First-principles data

PBEsol on rescaled r²SCAN geometries run on molybdenum (space group No. 229), substitutional-interstitial W-N pair (W on the Mo site), 108-site supercell, 3.93 Å apart, sharing 1 host neighbour, N beside 6 Mo (remark: not checked against measurements) finished: binding energy (positive if they attract) = -0.030 eV
PBEsol on rescaled r²SCAN geometries run on copper dialuminide (space group No. 140), substitutional-interstitial Ti-N pair (Ti on the Al site), θ phase structure, 96-site supercell, 4.54 Å apart, sharing no host neighbours, N beside 4 Al (remark: not checked against measurements) finished: binding energy (positive if they attract) = 0.085 eV